* monoclinic K1 La1 O6 Ti2 (C2/m), +2% strain along the [010] axis, no transverse cell relaxation: PBEsol strain energy 3.581 meV atom⁻¹, stress along the uniaxial loading direction (positive for tension) 3.397 GPa
* orthorhombic B4 Pt1 Ta3 (Pmmm): PBEsol K<sub>0</sub> 302 GPa